compound; space group; case; theory; remark; result
niobium molybdenum nitride (Nb3MoN4); No. 38; C substituting for N (next to 1 Mo and 5 Nb), 25% C-doped; SOGGA; -; average DOS within approximately ±0.4 eV of the Fermi level 0.175 states/eV per atom
InGa2AlP4; I-4; neutral Ga-on-In antisite, 40-atom cell, from the pure elements; r2SCAN; -; energy of formation -0.3 eV
intermetallic Mg8YAg4; No. 12; neutral Mg-on-Ag antisite defect, 26 atoms per supercell; PBEsol; -; average DOS within approximately ±0.4 eV of the Fermi level 0.493 states/eV per atom
ordered Ge0.5Si0.5O2; No. 47; neutral Si vacancy (site 2 of 2), 48-site supercell, all Δμ = 0 relative to the elemental phases; MACE-MPA-0 (machine-learned potential); -; energy of formation 13.0 eV
Hf2TiSiC4; No. 156; (11-20) surface, 8.5-Å-thick slab; HISS; -; theoretical minimum vertical band gap 1.786 eV
intermetallic SrZrPd2; No. 123; (1 1 0) surface, 7.2-Å-thick slab; mBEEF; -; theoretical bandgap energy 0.0 eV
intermetallic BaPt2Ga2; No. 129; neutral Pt vacancy (5-fold site), 30 atoms per supercell; r2SCAN; -; "average nearest-neighbor outward relaxation at the defect site 0.277 Å; maximum host-atom displacement Δr_max 0.286 Å"
intermetallic CoPt2Pd; No. 123; -; MACE-MPA-0 (machine-learned potential); -; "arithmetic mean of the Voigt and Reuss shear moduli 83.57 GPa; VRH Young's modulus 223.2 GPa; C11 372.6 GPa; C12 125.5 GPa; C13 186.0 GPa; C33 298.9 GPa"
Pb7S4Se3; No. 1; Te substituting for Se (site 2 of 3), substitution level 1/6; HSEsol; -; "theoretical maximum gap around the Fermi energy 0.507 eV; theoretical HOMO-LUMO energy gap ΔEHL 0.507 eV"
Sr2Sb2Te; -; (101) film, film thickness ~12 Å, plane indexed on the ordered lattice, As replacing the outermost Sb atoms; r2SCAN; -; work function Φ 2.5 eV
RbO4Br; No. 62; (1 0 0) surface, 4.7-Å-thick slab; MACE-MPA-0 (machine-learned potential); -; surface formation energy 0.2 J m⁻²
Y2IrRh; P4/mmm; -; optB88-vdW; -; average DOS within approximately ±0.4 eV of the Fermi level 0.445 states/eV per atom
titanium nickel tin sulfide (TiNiSnS3); -; sheet; LDA; -; work function Φ 4.2 eV
ZnSb2Te; No. 160; Se substituting for Te, substitution level 1/7; r2SCAN+D3(BJ); -; "unit cell dimension a 4.211 Å; lattice parameter c 24.00 Å; average nearest-neighbor distance at the 3-coordinate dopant site 2.414 Å; relative change in volume per atom -1.073 %"
Ta4NbW; P4/mmm; (110) surface, 9.2 Å film; LDA; doubtful: it includes the strain energy of another functional's geometry; surface formation energy 2.7 J m⁻²
intermetallic Mg5La2Y; No. 12; Hf substituting for Y, substitution level 1/4; PBEsol; -; substitutional energy 1.1 eV